DFT results

* reconstructed, F-bearing fluorinated monoclinic ZrO₂(1̄11) surface with 4.5 HF adsorbed per nm², 1.33 nm² supercell: r2SCAN+rVV10 (remark: a rebuilt layer, which a real surface needn't reach; from a provisional projection) mean F-Zr ICOHP for added F bonded to 1 Zr -7.00 eV, ICOBI_avg (F–Zr) for added F with 1 F–Zr bonds 0.91